Calculated properties

We ran PET-MAD-S 1.6 (machine-learned potential) on rock-salt VC [Fm-3m, #225] and found that its maximum zone-centre phonon frequency ω_max of the modelled cell is 601.5 cm-1.
When SiSe2 [P-3m1, #164] is calculated with LDA, the maximum zone-centre phonon frequency ω_max of the modelled cell is 467.4 cm-1.
We ran r2SCAN on Rb4TeHI [I4mm] and found that its maximum zone-centre phonon frequency ω_max of the modelled cell is 664.1 cm-1.
We ran r2SCAN on TaAsP [P-1, #2] and found that its maximum zone-centre phonon frequency ω_max of the modelled cell is 381.9 cm-1.
We ran HSE06 on GaAlTe3 [Cc, #9] and found that its maximum zone-centre phonon frequency ω_max of the modelled cell is 354.8 cm-1.
We ran LDA on Cs4SnPbSb4 [I222, #23] and found that its maximum zone-centre phonon frequency ω_max of the modelled cell is 174.1 cm-1 and its formation energy referenced to the Ibam phases of Cs2SnSb2 and Cs2PbSb2 is 0.223 meV per atom.
We ran PBEsol on Y2GeMoO8 [I-4, #82] and found that its maximum zone-centre phonon frequency ω_max of the modelled cell is 859.1 cm-1.
When Cs3NaW2O8 [P-3m1] is calculated with r2SCAN, the maximum zone-centre phonon frequency ω_max of the modelled cell is 939.1 cm-1.
We ran PET-OMat-S (machine-learned potential) on MgNi2As2 [Fmmm, #69] and found that its maximum zone-centre phonon frequency ω_max of the modelled cell is 277.6 cm-1.
When RhCu4 [C2/m] is calculated with PET-OMat-S (machine-learned potential), the maximum zone-centre phonon frequency ω_max of the modelled cell is 254.8 cm-1.
We ran HSE06 on Sr2WO5 [C2/c, #15] (+1.2% (001) biaxial strain) and found that its maximum zone-centre phonon frequency ω_max of the modelled cell is 939.9 cm-1, its E_strain is 1.524 meV per atom and its average in-plane stress (σxx + σyy)/2 (tensile > 0) is 1.477 GPa.
When BaMgSO [P21/m] (on the lattice of BaMnSO) is calculated with PBEsol, the maximum zone-centre phonon frequency ω_max of the modelled cell is 676.9 cm-1.